{"compound": "ordered AlAs0.2P0.8", "space_group": "Cmc21", "system": "(530) surface plane", "method": "r²SCAN", "γ_surf [J/m^2]": 0.90}
{"compound": "CdScHf2N2", "space_group": "P63/mmc", "system": "(10-10) surface plane", "method": "r²SCAN", "γ_surf [J/m^2]": 1.61}
{"compound": "BeGa2SiN4", "space_group": "I-4", "system": "(102) surface plane", "method": "PBEsol", "γ_surf [J/m^2]": 2.28}
{"compound": "Heusler Ru2HfSn", "space_group": "Fm-3m", "system": "(110) surface plane", "method": "r²SCAN", "γ_surf [J/m^2]": 2.19}
{"compound": "TaIr2", "space_group": "Pnma", "system": "(013) surface plane", "method": "r²SCAN", "γ_surf [J/m^2]": 2.54}
{"compound": "BaHf2N3", "space_group": "P-3m1", "system": "(01-12) surface plane", "method": "PBEsol", "γ_surf [J/m^2]": 1.11}
{"compound": "Na2MgSiSe4", "space_group": "C2", "system": "(110) surface plane", "method": "r²SCAN", "γ_surf [J/m^2]": 0.29}
{"compound": "Li3Ru2IrAl6", "space_group": "P-3m1", "system": "(0001) surface plane", "method": "r²SCAN", "γ_surf [J/m^2]": 1.36}
{"compound": "RhPdAuIn2", "space_group": "Amm2", "system": "(001) surface plane", "method": "r2SCAN+rVV10", "γ_surf [J/m^2]": 1.20}
{"compound": "ordered Sc1.5In0.5N", "space_group": "P63/mmc", "system": "(10-12) surface plane", "method": "r²SCAN", "γ_surf [J/m^2]": 1.50}
{"compound": "AcRhSi3", "space_group": "C2/m", "system": "(001) surface", "method": "r²SCAN", "γ_surf [J/m^2]": 1.09}
{"compound": "Si15O8N14", "space_group": "Cc", "system": "(100) surface", "method": "r²SCAN", "remark": "may be polar", "γ_surf [J/m^2]": 2.39}
{"compound": "ordered Cs0.5K0.5CuTe0.5S0.5", "space_group": "Pmmn", "system": "(001) surface plane", "method": "r²SCAN", "γ_surf [J/m^2]": 0.09}
{"compound": "TlGa8Al7As16", "space_group": "I-42m", "system": "(110) surface plane", "method": "r²SCAN", "remark": "perhaps lowered by a distortion", "γ_surf [J/m^2]": 1.24}
{"compound": "Na3Li4SrAg2Mg2Te8", "space_group": "C2/m", "system": "(401) surface plane", "method": "r²SCAN", "γ_surf [J/m^2]": 0.28}
{"compound": "TaC", "space_group": "I4/mmm", "system": "(118) surface plane", "method": "r²SCAN", "γ_surf [J/m^2]": 0.98, "observed": "TaC (phase not stated): mean surface energy = 1.29 J/m² (1373 K)"}